First-principles data

formula; symmetry; system; method; computed band gap [eV]; expt.
Pt6CoSi7; P4/mmm; -; HSE06; 0.00; -
SrSnO3; Imma; at 5 GPa; LC-ωPBE; 9.44; SrSnO3 (Pnma) at ambient pressure: band gap 3.93 eV
Ga4AlBAs6; P3m1; -; evGW@r2SCAN; 0.77; -
Cu4InSn2Sb; I4/mmm; -; r2SCAN+rVV10; 0.00; -
LiLa2AgO2S2; P-4m2; -; HSE06; 3.37; -
Pd3TeSe5; R3; -; HSE06+D3(BJ); 0.00; -
RhC6N6H3; P-31m; -; r2SCAN; 5.67; -
Mo2FePt9; P4/mmm; on the lattice of Cr2FePt9; HSE06; 0.00; -